B-Ta₂O₅, Er_Ta, with the pure elements as reservoirs by HSE06 (remark: a hybrid suits this metal reservoir poorly; the guest's 4f shell is frozen; not checked against measurements) => formation energy with Fermi level in mid gap 1.40 eV, most stable charge with Fermi level in mid gap -2 e, formation energy with Fermi level at valence band top (charge 0) 3.83 eV, formation energy with Fermi level at valence band top (charge -2) 6.16 eV
a free-standing (11-20) film of 5 cation layers cut from wurtzite (P63mc) GaN, bare by one-shot HSE06 on r2SCAN+rVV10 orbitals and geometries (remark: this method missed its lab check; the k-mesh can miss a band edge) => ionisation energy (from the bulk band edge, mean of both faces) 6.75 eV